At the HSE06 level, CeP$_{5}$ (#11) shows a magnetic moment per atom of 0.17 μB per atom.
According to HSE06, O$_{6}$V$_{2}$W (#136) (+0.75% uniaxial strain along [100]) has a magnetic moment per atom of 0.44 μB per atom.
According to r2SCAN, Au$_{4}$Mg$_{3}$Mn (#139) (+1.5% biaxial strain in the (001) plane) has a magnetic moment per atom of 0.54 μB per atom.
According to HSE06, VAlO3 (P63/mmc) has a magnetic moment per atom of 0.40 μB per atom.
According to PBEsol, Br$_{2}$Cl$_{4}$K$_{2}$Mn (#139) has a magnetic moment per atom of 0.33 μB per atom.
According to r2SCAN, GeNi$_{9}$Pt$_{2}$ (#123) has a magnetic moment per atom of 0.51 μB per atom.
At the AM05 level, Fe$_{3}$N$_{2}$ (#167) (spins 120° order) shows a magnetic moment per atom of 0.00 μB per atom.
At the v2-sregTM level, AgCr$_{4}$MnSe$_{8}$ (#216) (-2.4% biaxial strain in the (001) plane, other dimensions held) shows a magnetic moment per atom of 1.14 μB per atom.
At the HSE06 level, Ni$_{5}$Pt$_{6}$Si (#65) shows a magnetic moment per atom of 0.57 μB per atom.
At the MS-PBEl level, CrIr7 (Fm-3m) shows a magnetic moment per atom of 0.24 μB per atom.
At the HISS level, Fe$_{3}$Mn$_{2}$Ni$_{3}$Pd$_{2}$ (#123) (on the lattice of Mn2Fe3Co2Ni3) shows a magnetic moment per atom of 1.90 μB per atom.
At the r2SCAN level, TbCuAs₂ (P4/nmm) (+1.5% biaxial strain parallel to (001)) shows a magnetic moment per atom of 1.52 μB per atom.
According to r2SCAN, FeIn$_{2}$Yb (#63) has a magnetic moment per atom of 0.64 μB per atom.
At the PBEsol level, Mn$_{3}$Se$_{4}$ (#227) shows a magnetic moment per atom of 0.43 μB per atom.
According to MVS, GeO$_{6}$Sr$_{2}$V (#225) (+2.25% shear strain between [001] and [110]) has a magnetic moment per atom of 0.10 μB per atom.
According to PBEsol, Co$_{4}$CuNi$_{3}$ (#10) (-1% uniaxial strain along [010]) has a magnetic moment per atom of 1.04 μB per atom.
According to optPBE-vdW, CdNi$_{5}$ (#65) has a magnetic moment per atom of 0.31 μB per atom.
At the HSE03 level, CuFeBr2I2 (P1) (-1% biaxial strain in the (001) plane) shows a magnetic moment per atom of 0.00 μB per atom.
According to r2SCAN, Sb4MnSe8 (R-3m) (+2.4% biaxial strain in the (0001) plane, other dimensions held) has a magnetic moment per atom of 0.31 μB per atom.
At the PBEsol level, Fe$_{2}$GeMn$_{2}$Sc$_{4}$Si$_{3}$ (#6) (+1.5% biaxial strain in the (010) plane) shows a magnetic moment per atom of 0.40 μB per atom.
According to vdW-DF-C09, Hf2CrNi (P4/mmm) (on the lattice of Hf2CrPt) (remark: doubtful) has a magnetic moment per atom of 0.27 μB per atom.
At the HSE06 level, Co$_{3}$Ni$_{4}$Pt (#10) shows a magnetic moment per atom of 1.18 μB per atom.
At the optB88-vdW level, CrRu$_{5}$Si$_{4}$ (#123) (remark: not the ground state) shows a magnetic moment per atom of 0.21 μB per atom.
According to r2SCAN, CaIn$_{4}$V$_{2}$ (#139) (remark: not the ground state) has a magnetic moment per atom of 0.66 μB per atom.
At the TASK level, CoCsS$_{2}$ (#71) shows a magnetic moment per atom of 0.98 μB per atom.
At the HSE06 level, Ag$_{6}$Au$_{2}$Mn (#2) (+2% uniaxial strain along [100], other dimensions held) shows a magnetic moment per atom of 0.51 μB per atom.
At the BEEF-vdW level, FeCoPd4Ni5 (Cm) (+1.5% biaxial strain in the (001) plane) shows a magnetic moment per atom of 0.84 μB per atom.
According to HSE06, Al$_{3}$Cr (#139) (-2% uniaxial strain along [001]) (remark: not the ground state) has a magnetic moment per atom of 0.68 μB per atom.
According to PBEsol, MnIn2SnO6 (R3) has a magnetic moment per atom of 0.49 μB per atom.
At the HSE06 level, In$_{3}$MnRu$_{2}$ (#123) (on the lattice of MnCo2In3) shows a magnetic moment per atom of 0.66 μB per atom.
At the SCAN+rVV10 level, Fe$_{5}$Pt$_{2}$Rh (#139) shows a magnetic moment per atom of 2.04 μB per atom.
According to r2SCAN, GeMn$_{3}$ (#221) (spins up-up-down) has a magnetic moment per atom of 0.44 μB per atom. As measured, GeMn3 (D0_22, I4/mmm) has a saturation moment per atom of 0.23 μB (298 K, composition Mn3.4Ge).